Computed values

According to DFT (LDA), (Al + Mo)-doped rutile TiO2 (8-f.u. cell, Ti sites substituted with 2 Al and 1 Mo) (lowest-energy configuration found, relaxed at zero stress, space group Imm2, ideal rutile axes a ≤ b, single domain, clamped, 0 K) (remark: the same calculation in r2SCAN+rVV10 missed its lab check; functionals give different space groups; the cell is polar, so this may be a frozen ferroelectric's response; undoped rutile TiO2 comes out much too soft) has a ΔD/(ε0 ΔE) along b between E = ±1 MV/cm of 102, a change in b-axis polarization from 0 to 1 MV/cm, for the stiffer sign of the field of 8.18 μC/cm², a volumetric capacitive energy density at 1 MV cm⁻¹ along b, for the field sign giving the smaller induced polarization of 3.72 J/cm³, an induced polarization along b at 1 MV/cm for the field polarity with the larger response of 9.68 μC/cm² and a b-axis energy storage density (ESD) at 1 MV/cm in the softer sense of 4.75 J/cm³.